Simulation summary

At the r²SCAN+rVV10 level, the reaction O-H* + Ru(EtCp)(dmpd) → O-Ru(EtCp)* + Hdmpd (Ru(EtCp)(dmpd) = (2,4-dimethylpentadienyl)(ethylcyclopentadienyl)ruthenium) at a full inhibitor layer of trimethoxy(propyl)silane (bound by Si(nPr)(OMe)3 + H* → SiC5H13O2* + CH4O; 2.8 per nm²), less one molecule per cell, on a-SiO2 with an OH site density of 4.1 sites/nm² (1.45 nm² supercell) (remark: one patch of a glass that a learned potential made; the slab has a lower form) shows a reacting H-C distance at the transition state of 1.41 Å, a reacting Ru-O distance at the transition state of 3.22 Å, a reacting O-H distance at the transition state of 1.45 Å, a reacting Ru-C distance at the transition state (shortest of 5) of 2.14 Å and a reacting Ru-C distance at the transition state (longest of 5) of 2.23 Å.